{"compound": "amorphous InGaZnO4 of low density (4.75 g/cm³)", "system": "O vacancy holding one H (charge 0; as H on metal; the missing O was bonded to 2 In and 1 Ga; nearest metals Ga at 1.7 Å, In at 2.7 Å, Zn at 3.3 Å, Ga at 3.3 Å and In at 3.4 Å)", "method": "LAK on r2SCAN geometries", "remark": "not checked against measurements; a learned potential made the glass", "standard deviation of the whole ESR pattern from In, Ga and H hyperfine splittings [mT]": 711.9, "standard deviation of the whole ESR pattern from In, Ga and H hyperfine splittings (without the nucleus that adds most) [mT]": 9.2, "participation ratio of the spin (as a share of a cell of about 170 atoms)": 0.018}